DFT results

[HSE12] cubic perovskite CaFeO3 (space group Pm-3m): magnetization M = 0.80 μ_B/atom
[PBEsol] In3Al3Ru4Mn2 (space group I4/mmm) (remark: doubtful: two programs disagree under PBEsol): magnetization M = 0.53 μ_B/atom
[vdW-DF2] V4SeS7 (space group R3m): magnetization M = 0.34 μ_B/atom
[HISS] Sn4EuCa (space group P2/m) (remark: doubtful: it relaxed to a cell whose proportions differ from the given one's by over 8%): magnetization M = 1.17 μ_B/atom